monoclinic rubidium tantalate, ε_[010] = +1.2%, uniaxial by GGA-PBEsol => E_strain 0.889 meV atom⁻¹, σ (uniaxial, tension positive) 1.532 GPa
trigonal GaB5P3As3 in P3m1, trigonal, ε_[0001] = +1%, uniaxial by AM05 => density of electronic states g(E) within roughly 0.4 eV on either side of the Fermi level 0.163 states/eV per atom
orthorhombic iron ditelluride by PET-OMat-S (machine-learned potential) => min. optical phonon freq. at Γ (imag. as negative) 106.4 cm^-1
cubic Hf3GeO8 in P-43m, cubic, -2% (111) biaxial strain by GGA-PBE => mean atomic volume 10.6 A^3/atom